- Au3Cd3AlAs [Pmm2], on the lattice of Pt3Cd3AlAs: DFT (PBE) mean density of states in a window of roughly ±0.2 eV centred on EF 0.277 states/eV per atom
- ZnCdO₂ [#123], +3.6% biaxial strain in the (100) plane: rev-vdW-DF2+U mean density of states in a window of roughly ±0.2 eV centred on EF 0.087 states/eV per atom, energy relative to the unstrained structure 21.07 meV/atom, half-trace of the in-plane stress tensor (compression negative) 8.096 GPa
- NiCu₂Zn [#123]: DFT (PBE) mean density of states in a window of roughly ±0.2 eV centred on EF 0.277 states/eV per atom, average electron speed at the Fermi level 6.363 10⁵ m/s
- Hg₅STe₄ [#8], on the lattice of Cd5STe4: DFT-LDA (remark: doubtful) mean density of states in a window of roughly ±0.2 eV centred on EF 0.043 states/eV per atom
- Co₃Ni₄Cu [#99], -2% uniaxial strain along [100]: DFT (PBE) mean density of states in a window of roughly ±0.2 eV centred on EF 1.211 states/eV per atom, spin polarisation in the vicinity of the Fermi level -72.44 %, maximum atom-resolved spin moment 1.731 μB, energy relative to the unstrained structure 3.643 meV/atom, uniaxial tensile stress (negative in compression) -5.580 GPa
- A15 V3Si [Pm-3n]: PW91 mean density of states in a window of roughly ±0.2 eV centred on EF 1.544 states/eV per atom
- tin monocarbide [#166]: DFT (PBE) mean density of states in a window of roughly ±0.2 eV centred on EF 0.144 states/eV per atom
- IrRu₃Si₄ [#6], on the lattice of IrNi3Si4: DFT (r2SCAN) mean density of states in a window of roughly ±0.2 eV centred on EF 0.565 states/eV per atom
- MnFeNi [#107], +0.75% uniaxial strain along [001]: DFT (PBEsol) (remark: not the ground state) mean density of states in a window of roughly ±0.2 eV centred on EF 1.431 states/eV per atom, average electron speed at the Fermi level 2.212 10⁵ m/s, spin polarisation in the vicinity of the Fermi level 46.20 %, maximum atom-resolved spin moment 2.257 μB
- Ga₃AsSb₂ [#156], on the lattice of In3AsSb2: DFT-LDA (remark: doubtful) mean density of states in a window of roughly ±0.2 eV centred on EF 0.083 states/eV per atom
- CsCl-type LaZn: WC mean density of states in a window of roughly ±0.2 eV centred on EF 1.069 states/eV per atom, average electron speed at the Fermi level 4.042 10⁵ m/s, free-carrier plasma energy averaged over all directions 4.716 eV, ρ × λ (directional average) 11.56 10⁻¹⁶ Ω m²
- LaGa₂ [#191]: DFT (PBEsol) mean density of states in a window of roughly ±0.2 eV centred on EF 0.553 states/eV per atom, average electron speed at the Fermi level 4.567 10⁵ m/s, G_VRH 56.57 GPa, E_VRH 135.2 GPa, elastic stiffness coefficient c11 165.5 GPa, elastic stiffness coefficient c12 41.51 GPa
- Nb4C2PS [P-6m2], +2.4% biaxial strain in the (0001) plane: PW91 mean density of states in a window of roughly ±0.2 eV centred on EF 0.385 states/eV per atom
- Nb₆CN₂ [#164], -1% biaxial strain in the (0001) plane: AM05 (remark: doubtful: the average over energy may be far from the value at the Fermi level itself, and can even change the other way) mean density of states in a window of roughly ±0.2 eV centred on EF 0.432 states/eV per atom
- Sn₅GeC₄ [#44]: PBE+D3 (remark: doubtful) mean density of states in a window of roughly ±0.2 eV centred on EF 0.083 states/eV per atom
- PdNiSi [#216]: WC mean density of states in a window of roughly ±0.2 eV centred on EF 0.618 states/eV per atom, average electron speed at the Fermi level 6.574 10⁵ m/s
- Ti7Nb2 [P-6m2], +0.8% uniaxial strain along [0001]: DFT (PBE) mean density of states in a window of roughly ±0.2 eV centred on EF 1.306 states/eV per atom, energy relative to the unstrained structure 0.381 meV/atom, uniaxial tensile stress (negative in compression) 1.571 GPa
- Zr₂SnO₃ [#187]: DFT (PBEsol) mean density of states in a window of roughly ±0.2 eV centred on EF 0.516 states/eV per atom
- TaNbO₄ [#65]: DFT (PBE) mean density of states in a window of roughly ±0.2 eV centred on EF 0.484 states/eV per atom
- NbW₂CN₂ [#8], -0.75% biaxial strain in the (001) plane: DFT (PBE) mean density of states in a window of roughly ±0.2 eV centred on EF 0.304 states/eV per atom
- NbWSi4 [Amm2]: r2SCAN+rVV10 mean density of states in a window of roughly ±0.2 eV centred on EF 0.533 states/eV per atom
- MgY₂NiAg [#65], +3% biaxial strain in the (100) plane: optB88-vdW (remark: doubtful) mean density of states in a window of roughly ±0.2 eV centred on EF 0.790 states/eV per atom
- ScCu [#221], on the lattice of ScAg: DFT (r2SCAN) mean density of states in a window of roughly ±0.2 eV centred on EF 0.734 states/eV per atom, average electron speed at the Fermi level 4.992 10⁵ m/s, G_VRH 28.73 GPa, E_VRH 71.19 GPa, elastic stiffness coefficient c11 79.46 GPa, elastic stiffness coefficient c12 28.45 GPa
- GePbC₂ [#156]: DFT (PBEsol) mean density of states in a window of roughly ±0.2 eV centred on EF 0.266 states/eV per atom, average electron speed at the Fermi level 5.345 10⁵ m/s